We ran DFT-r2SCAN on the VTaC2(1 1 0) surface (P4/mmm, no. 123) (film 8.6 angstroms in thickness) and found that its density of states within about 0.2 eV of the Fermi level is 0.512 states/eV per atom.